C40 tantalum disilicide (space group P6$_2$22, #180), P = 10 GPa | DFT (r2SCAN) | lowest zone-centre optic mode frequency (negative when imaginary): 114.4 cm-1
Au1 Li1 O2 Te2 Y2 (space group P$\bar{4}$m2, #115), uniaxially strained by +0.8% along [100] | hybrid DFT (HSE06) (remark: without LO-TO splitting) | highest Γ-point phonon frequency: 472 cm-1